crystal	space group	theory	calculated minimum direct energy gap [eV]	calculated E_g^SOC [eV]	calculated smallest direct gap including spin–orbit coupling (SOC) [eV]	experiment
AgGaTe2	#14	HSE	1.33	1.14	1.14	AgGaTe2 (chalcopyrite, I-42d): band gap = 1.32 eV (direct)